DFT results

Formula, Case, Method, Mean outward relaxation of the nearest neighbours around the defect [Å], Maximum host-atom displacement [Å]
zinc-blende Si₀.₅Ge₀.₅, "neutral Ge vacancy, 54-atom supercell", r2SCAN meta-GGA, -0.165, 0.165